DFT results

[DFT-r2SCAN] diamond cubic Si [Fd-3m], N on Si's site next to S on Si's site, charge +1, C3v symmetry, local vibrational mode: the only one, 2-fold degenerate: harmonic wavenumber shift Δν for ¹⁵N-for-¹⁴N substitution at the defect's nitrogen atom = -17.9 cm^-1
[DFT-r2SCAN] monoclinic HfO₂, Si_Hf–Cuᵢ pair, charge -1, C1 symmetry, local vibrational mode: the 2nd highest of 2, mainly a stretch of O-Si (remark: its lab check passed, but had no case like this; may lie within the host's longitudinal optical band): ²⁸Si→³⁰Si isotope shift of the harmonic frequency for the defect's Si atom = -4.9 cm^-1
[DFT-r2SCAN] InGaZnO₄ [P2/m], Sn_In–Oᵢ pair, Ga and Zn ordered in rows, charge +1, C1 symmetry, local vibrational mode: the only one, mainly a stretch of O-O (remark: its lab check passed, but had no case like this; the structure may be metastable in r2SCAN): ν_harm(¹⁸O) − ν_harm(¹⁶O) for isotopic substitution of the defect O = -25.2 cm^-1, harmonic ¹⁶O → ¹⁸O isotope shift for an O atom 1.44 Å from the defect O atom = -30.5 cm^-1
[DFT-r2SCAN] HfZrO4 [Pc], C on O's site next to interstitial H, polar orthorhombic phase, Hf and Zr in alternate (001) planes, charge -3, at a 4-fold site of O, C1 symmetry, local vibrational mode: the 4th highest of 4 (remark: its lab check passed, but had no case like this; the structure may be metastable in r2SCAN; may lie within the host's longitudinal optical band): harmonic vibrational frequency shift on substituting ¹³C for the defect's ¹²C = -23.3 cm^-1
[DFT-r2SCAN] GaN, Hᵢ–Hᵢ pair, charge 0, C3v symmetry, local vibrational mode: the 2nd highest of 3, mainly a rattling of the whole H2 molecule, 2-fold degenerate: change in harmonic vibrational wavenumber upon substituting deuterium for both hydrogen atoms in the defect = -317.2 cm^-1, harmonic H/D frequency ratio with both H atoms of the defect replaced by D = 1.370
[DFT-r2SCAN] α-Al2O3 [R-3c], interstitial H, charge -1, S6 symmetry, local vibrational mode: the 2nd highest of 2, a bend or wag of H across its bonds to Al and Al, 2-fold degenerate: change in harmonic wavenumber upon deuteration at the defect's H site = -376.5 cm^-1, H/D wavenumber ratio in the harmonic approximation on deuteration of the defect = 1.369
[DFT-r2SCAN] 4H-SiC [P63mc], interstitial B, 4H polytype, charge +3, C3v symmetry, local vibrational mode: the highest of 2, in a phonon gap (remark: its lab check passed, but had no case like this): change in harmonic wavenumber when the defect's boron-11 atom is replaced by boron-10 = 6.9 cm^-1
[DFT-r2SCAN] low quartz (SiO₂), F_O–V_O pair, charge 0, C1 symmetry, local vibrational mode: the only one, mainly a stretch of Si-F, in a phonon gap (remark: its lab check passed, but had no case like this; may lie within the host's longitudinal optical band): change in harmonic wavenumber when one silicon-28 atom 1.59 Å from the defect's fluorine is replaced by silicon-30 = -13.4 cm^-1
[DFT-r2SCAN] β-Si3N4 [P63/m], vacancy of N next to interstitial H, charge -2, Cs symmetry, local vibrational mode: the only one, mainly a stretch of Si-H: change in harmonic wavenumber upon deuteration at the defect's H site = -532.5 cm^-1, H/D wavenumber ratio in the harmonic approximation on deuteration of the defect = 1.394, change in harmonic wavenumber when one silicon-28 atom 1.54 Å from the defect's hydrogen is replaced by silicon-30 = -1.5 cm^-1
[DFT-r2SCAN] β-Ga₂O₃, Hᵢ–Oᵢ pair, charge +1, at a 3-fold site of O, C1 symmetry, local vibrational mode: the 2nd highest of 4, a bend or wag of H across its bond to O: change in harmonic wavenumber upon deuteration at the defect's H site = -354.7 cm^-1, H/D wavenumber ratio in the harmonic approximation on deuteration of the defect = 1.383